Calculated properties

Formula & Space group & Case & Method & Remark & Result \\
\hline
Ti$_3$Cu$_2$Al$_4$ & C2/m & (010)-oriented surface, 8.5 Å thick film & BEEF-vdW & - & vacuum work function 4.62 eV \\
PuFe3B2 & P6/mmm & - & LDA & - & DOS within ~0.4 eV of E$_F$ 1.299 states/eV per atom; spin polarization near the Fermi level 59.18 %; highest spin magnetic moment among all atomic sites 3.828 Bohr magnetons \\
Ge$_2$PN$_3$ & P2$_1$ & - & r²SCAN & doubtful & mean nearest-neighbour distance of P 1.688 Å \\
GaAl$_3$P$_3$Sb & P3m1 & - & HSE06 & - & computed largest energy gap near the Fermi level 0.620 eV; computed gap between the highest occupied and lowest unoccupied levels 0.620 eV \\
Cu$_2$CdSiS$_3$Te & Cm & substitutional Bi on the S site (site 1 of 2), 1 of 12 replaced & r²SCAN & - & substitutional energy 2.69 eV \\
CsCOF$_3$ & P2$_1$/c & - & r2SCAN+D4 & - & E$_{form}$ -2.18 eV per atom \\
Zr$_4$CN & F222 & - & GGA-PBEsol & - & volume 16.5 Å3/atom \\
Ta$_6$V$_7$ & R$\bar{3}$m & - & HSEsol & - & DOS within ~0.4 eV of E$_F$ 0.713 states/eV per atom \\